Simulation summary

According to r²SCAN, Fe₄IrGa (P4/mmm) has an energy of formation of -0.11 eV/atom.

At the r²SCAN level, CaNiCuGe₂ (I-4m2) shows an energy of formation of -0.47 eV/atom.